Calculated properties

rev-vdW-DF2 predicts that the reaction SiClI3* → SiI3* + Cl* on Si-terminated tetragonal WSi2(112) has a Cl-Si distance in the transition state (breaking bond) of 3.05 Å, a magnitude of the transition state's imaginary frequency (rigid slab) of 31 cm-1, a net Bader charge on the adsorbate in the transition state of -1.08 e and a zero-point correction to the forward barrier of -0.01 eV.
HSE06 on r2SCAN geometries gives an O atom (bonded to 1 In, 1 Ga and 1 Zn; 3.40 Å from the defect) at interstitial H (charge -1; as H on metal; nearest metals Zn at 1.6 Å, In at 2.0 Å, In at 2.4 Å, Zn at 2.8 Å and Ga at 3.7 Å) in amorphous multicomponent oxide with In, Ga and Zn cations in a mole ratio of 2:1:1 (remark: such values missed their lab check; a learned potential made the glass; usually not the lowest form at this charge; includes a lasting rearrangement of the glass) a quadrupole coupling C_Q of ¹⁷O of 6.43 MHz.
optB88-vdW//PBE0-D3(BJ) predicts that the gas-phase reaction SiF(CH3)3 → Si(CH2)(CH3)2 + HF (remark: not checked against measurements) has a reaction enthalpy at 298 K of 353.0 kJ/mol.
rev-vdW-DF2 predicts that the CH2C(C)CCCH/Ru(10-15) adsorption system has a net Bader charge on the adsorbate of -1.33 e, a work function change on adsorption (one adsorbate per 1.35 nm²) of -0.24 eV and a highest harmonic wavenumber of the adsorbate of 3026 cm-1.
LDA gives Hf0.75Zr0.25O2 in the tetragonal P42/nmc phase (stress-free, Hf24Zr8O64 SQS supercell, one configuration) a calculated band gap of 4.29 eV.
HSE06 gives substitutional N on the O site in amorphous In-Zn-O (In:Zn = 5:1) (O site, originally CN = 3 with r(O–Zn) = 1.87, 1.91 Å and r(O–In) = 2.03 Å, E_C − E_F = 0, w.r.t. ½N2 and ½O2) (remark: a learned potential made the glass; not checked against measurements, and a related check on crystals missed; one site in one model) a formation energy (charge +1) of 4.68 eV and a formation energy (charge -1) of 4.59 eV.
r2SCAN+rVV10 on rev-vdW-DF2 geometries gives an ordered monolayer of the carboxylic acid C13H26O2 (R-COOH → RCOO* + ½ H2, R = dodecyl) on bare Ag(111) (4.63 molecules per nm², 1 per cell) (remark: not checked against measurements) a reaction energy per molecule (from the uncoated surface and the gas, negative if favourable) of -1.38 eV and a work function of the uncoated surface of 4.53 eV.
r2SCAN gives Mo in the Σ = 5 (210) symmetric tilt boundary of fcc Ir, tilt axis [001] (solute concentration per unit boundary area: 1.21 nm⁻²) (remark: this method missed its lab check) a segregation energy from its most stable site in bulk Ir (negative if bound) (most stable site) of -0.09 eV.
DD-PBE0 gives interstitial fluorine in low-density amorphous InGaZnO4 (5.24 g/cm³) (site of a twofold-coordinated fluoride anion at charge -1, F–Zn distances of 1.96 and 2.07 Å, Fermi energy at the conduction band edge, with respect to ½F2) (remark: a learned potential made the glass; not checked against measurements; one site in one model) a formation energy (charge -1) of -3.96 eV.
B2GP-PLYP-D3(BJ)//ωB97X-D3(BJ) predicts that dissociative ionization of gaseous GaH3(PH3) by electron impact to give GaH3 + PH3⁺ + 2 e⁻ (remark: not checked against measurements) has a thermochemical threshold energy at 0 K of 10.20 eV.
PBE0-D3(BJ) predicts that the gas-phase reaction GaF3(NH2Me) → GaF3 + MeNH2 (remark: this method missed its lab check) has a bond dissociation enthalpy at 298 K of 165.3 kJ/mol and a reaction entropy at 298 K and 1 bar of 147 J/(mol K).
TASK gives oxygen vacancy near the a-SiO2/a-InGaZnO4 interface (model 2) (z = 0.5 Å into amorphous InGaZnO4, with z = 0 at interface 1) (remark: one site in one model; a metastable level in HSE06; the glass itself may hold the carrier; includes a wider rearrangement of the stack; a lower structure may be missing; the same calculation in HSE06 missed its lab check) a transition level above valence band of amorphous InGaZnO4 (+2/+1) of 2.25 eV.
transition-state theory on optB88-vdW//r2SCAN+rVV10 gives H2 adsorbed on methyl-functionalized amorphous SiO2 representing SiOCH (Si-CH3 density 2.8 nm⁻², OH density 1.4 nm⁻²) after the surface reaction O-H* + MoF6 → O-MoF5* + HF (at a gas pressure of 10 Pa, in a 1.45 nm² simulation cell) (remark: not checked against measurements; one patch of a glass that a learned potential made; the slab may have a lower form) a log10 of the equilibrium fractional coverage by the intact molecule, ignoring reactions (250 °C) of -6.6.
rev-vdW-DF2 predicts that EtCpH on Co(0001) (EtCpH: 1-ethylcyclopentadiene) (remark: this method missed its lab check) has an adsorption energy (negative if bound) of -1.76 eV and a formation energy (against CH4(g) and H2(g)) of 5.34 eV.
r2SCAN+rVV10 gives the band of the N-H stretch of weakly hydrogen-bonded NH bonded to two Si (one mode per cell) at the reacting site after the step N-MoF5* + NH3 → N-MoF4(NH2)* + HF (earlier: MoF6 binds at N-H and loses F as HF; one surface proton had also moved) on (0001) surface of β-Si3N4 bearing 6.0 NH2 and 6.0 NH per square nanometer (slab model with a cell area of 1.5 nm²) (remark: not checked against measurements; the product may have lower forms) an infrared intensity (per cell, field normal to the surface) of 12 km/mol.
ωB97M(2) with measured sublimation enthalpies gives the reaction MoF6(g) + 3 CH3CH(CH3)OH(g) → Mo(s) + 3 CH3C(CH3)O(g) + 6 HF(g) (remark: the same calculation in ωB97M-V missed its lab check) a reaction enthalpy at 298 K of 1.61 eV.
HSE06-D3(BJ)//r2SCAN+rVV10 with a CCSD(T) cluster correction predicts that the etch step (*Si)3Si(OH) + HBr(g) → (*Si)3SiBr + H2O(g) (HBr replacing OH) on OH-Si(111) (every atop Si site bearing one OH) (lateral cell size: 1.15 nm²) (remark: not checked against measurements) has a reaction energy (from the separated reactants to the separated products) of -0.34 eV, a reaction energy (from the separated reactants to the adsorbed products, before desorption) of -0.49 eV and a desorption energy of the gaseous product of 0.14 eV.
r2SCAN gives cleavage on the (100) plane of MgF2 (P42/mnm) (rutile structure, cleaved between atomic layers 0.49 Å apart, both surfaces F-terminated) (remark: not checked against measurements) a relaxed work of separation (both faces together, in the 1×1 cell) of 1.796 J/m², a rigid work of separation (both faces together, unrelaxed) of 2.23 J/m², a peak traction (in rigid separation) of 16.7 GPa, an opening at the peak traction of 0.49 Å and a rigid work of separation per broken bond of 0.97 eV.
r2SCAN ΔSCF gives an In atom (neighbours O at 2.11, 2.15, 2.17, 2.21 and 2.25 Å; H at 1.93 Å; nearest metal In at 3.23 Å; 1.93 Å from the defect) at an O vacancy holding two H (charge +2; as one H on metal and a hydroxyl; the missing O was bonded to 4 In; nearest metals In at 1.9 Å, In at 2.2 Å, In at 2.3 Å, In at 2.5 Å and In at 3.7 Å) in amorphous In2O3 (a-In2O3) (remark: not checked against measurements; a learned potential made the glass; without the cell's charged background, about 0.2 eV higher per unit of positive charge) a core-level In 3d binding-energy shift (relative to its element's mean in the defect-free film) of 0.06 eV.
B3LYP-D4/C-PCM gives acidic Si–C hydrolysis (cluster: SiF3-CH3, model for: low-k SiCOH, etchant: aq. H3O⁺) (extra explicit waters: 3, etchant: 1 M, mechanism: associative) (remark: this method missed its lab check; probably too high, as the hydronium must stay beside the bond) a Gibbs energy rise at 25 °C (between the two points that set ωB97M-V's barrier) of 190.1 kJ/mol.
r2SCAN+rVV10//rev-vdW-DF2 gives the bond scission of adsorbed Al(CH3)Cl that gives Al(CH3)* and Cl* on tungsten (110) (remark: the same calculation in rev-vdW-DF2 missed its lab check; a bond is so stretched that an adsorbate may be little more than its pieces) an activation barrier from the adsorbed reactant of 0.04 eV.
HSE06 on r2SCAN geometries predicts that an O atom (bonded to 1 In and 3 Zn; 2.78 Å from the defect) at interstitial H (charge +1; as a hydroxyl; nearest metals Zn at 2.4 Å, Zn at 2.5 Å, Zn at 2.5 Å, Zn at 2.5 Å and In at 2.6 Å) in amorphous In-Zn oxide (In:Zn = 1:3) (remark: such values missed their lab check; a learned potential made the glass) has a quadrupole coupling C_Q of ¹⁷O of 4.88 MHz.
LDA on r2SCAN+rVV10 geometries predicts that a shorted capacitor of wurtzite GaN (0001) between MoSi2(110) electrodes (8 cation planes thick, tetragonal MoSi2 strained to fit the film, single domain) (remark: the same calculation in r2SCAN+rVV10 missed its lab check; the electrode is strained by up to 5.8%; an electrode reconstructed; an interface reacted; includes any change in the interface's bonding) has a change in the electron barrier on polarization switching (pointing away from the electrode minus toward it) of -0.58 eV.
r2SCAN + SOC gives Tl-1212 TlSr2CaCu2O7 (geometry optimized at the r²SCAN level) a ballistic conductance per area (across the (001) plane) of 0.0341 ×10¹⁵ S/m², a ballistic conductance per area (across the (100) plane) of 0.246 ×10¹⁵ S/m², a ballistic conductance per area (across the (110) plane) of 0.239 ×10¹⁵ S/m², a ballistic conductance per area (across the (101) plane) of 0.237 ×10¹⁵ S/m² and a ballistic conductance per area (across the (111) plane) of 0.234 ×10¹⁵ S/m².
r2SCAN+rVV10 predicts that a surface Zn atom (bonded to 3 O, and to C of the adsorbate; 1.0 Å below the adsorbate-free surface's top heavy atom) beside reacted InMe3 (split into C2H6In (on O) and CH3 (on Zn)) on hydroxylated wurtzite ZnO(0001), with 5.6 bridging OH per nm² (coverage 0.92 per nm²) (remark: the slab has an unscreened polarization field; other products may be lower) has a shortest bond length Zn-O of 1.97 Å, a longest bond length Zn-O of 2.14 Å and a bond length Zn-C (to the adsorbate) of 1.98 Å.
r2SCAN+rVV10 predicts that a (101)-oriented TiO2/SnO2 superlattice in the rutile structure (alternating 2 and 1 cation layers, stress-free, space group P21/c) (remark: not checked against measurements; the rutile cell can't hold a distortion that may lower it) has a mean bond length of Ti of 1.950 Å, a shortest bond of Ti of 1.887 Å, an effective coordination number of Ti of 5.6, a largest displacement of Ti from its ideal site of 0.15 Å, a mean bond length of Sn of 2.048 Å and a shortest bond of Sn of 2.027 Å.
r2SCAN+rVV10 gives a free-standing (112) film of 8 cation layers cut from tetragonal (P42/nmc) HfO2 (indexed on a 3.6 × 3.6 × 5.2 Å cell, with 3 NH3 taken up on each face per 36 Å² cell) (remark: not checked against measurements; the film left that phase as it relaxed, and what it became depends on the search; some molecules are loosely bound and turn easily; sensitive to the arrangement of H) a magnitude of the difference between its faces' vacuum levels of 0.00 eV.
HSE06+D3(BJ)//r2SCAN+rVV10 predicts that a lone Re adatom on otherwise adsorbate-free α-Al2O3(0001) (unreacted adsorbed state) (remark: the same calculation in r2SCAN+rVV10 missed its lab check) has a binding energy against the free atom (positive if bound) of 1.57 eV.
rev-vdW-DF2 gives a bilayer of α-In2Se3-type In2S3 (fourfold side down) on α-In2Se3-type In2S3 (fourfold side up) in AcBbA BcCaB stacking (sites lettered from the bottom, anions in capitals, in an applied vertical field D/ε0, positive upward, atoms held fixed, steps are vacuum above minus below, without the applied field's own drop) (remark: not checked against measurements) an electrostatic potential step at -2 V/nm of -3156.3 mV, an electrostatic potential step at -1 V/nm of -1572.5 mV, an electrostatic potential step at -0.4 V/nm of -622.6 mV, an electrostatic potential step at 0 V/nm of 10.6 mV, an electrostatic potential step at 0.4 V/nm of 643.9 mV and an electrostatic potential step at 1 V/nm of 1593.6 mV.
PBE0-D3(BJ)//ωB97X-D3(BJ) gives the gas-phase dissociative ionization e⁻ + CuF(dmap) → Cu(dmap)⁺ + F + 2 e⁻ (dmap: 1-dimethylamino-2-propoxo) (remark: not checked against measurements) a thermochemical threshold energy at 0 K of 11.38 eV.
ωB97M-V//ωB97X-D3(BJ) gives gaseous ZnEt(OSiH3) (name: ethyl(siloxo)zinc) (remark: not checked against measurements) a vertical ionization energy of 10.19 eV, an adiabatic ionization energy of 9.48 eV, an adiabatic electron affinity of 0.12 eV and an anion vertical detachment energy of 1.14 eV.
PBE0-D3(BJ) predicts that the gas-phase reaction TaEt5 + H2O → TaEt4(OH) + C2H6 (remark: not checked against measurements) has a reaction enthalpy at 298 K of -168.9 kJ/mol and a reaction entropy at 298 K and 1 bar of 32 J/(mol K).